Calculated properties

- wurtzite GaN with Sb on 16.7% of the cation sites, stress-free, one quasi-random Ga40Sb8N48 cell: HSE06 (remark: not checked against measurements) thickness-mode electromechanical coupling coefficient kt² 0.1 %
- aqueous cleavage of the As-O bond of As(OH)2-OAs(OH)2 (a cluster model of the native oxide of a III-V compound of As) by HF2⁻, 3 more waters included explicitly, 1 mol dm⁻³ etchant, proceeds directly with no adduct: ωB97M-V/C-PCM//B3LYP-D4 (remark: this method missed its lab check) ΔGRC relative to isolated reactants (T = 25 °C) -0.6 kJ/mol, ΔG‡ relative to separated reactants (As-F forming, As-O breaking, H transfer, 25 °C) 49.2 kJ/mol, relative free energy of the product complex (PC) at 25 °C, with the sum of the isolated reactants set to zero 2.1 kJ/mol